InSn (space group P4/mmm), (112) surface by r2SCAN+rVV10 → surface energy γ 0.54 J/m2
B2 PdCu, (2 1 0) surface plane by DFT (r2SCAN) → surface energy γ 1.84 J/m2
ordered Hf$_{0.875}$Ti$_{0.125}$O$_2$ (space group P1, No. 1), (0 1 -1) surface plane by DFT (r2SCAN) (remark: may be polar) → surface energy γ 1.46 J/m2
Ca$_2$Zr$_3$O$_8$ (space group C2/m, No. 12), (3 1 -1) surface plane by DFT (r2SCAN) → surface energy γ 0.91 J/m2